DFT results

MnFe3N4 (space group P-43m) was studied in r2SCAN, where its G-modulus equals 54 GPa and its elastic modulus equals 146 GPa.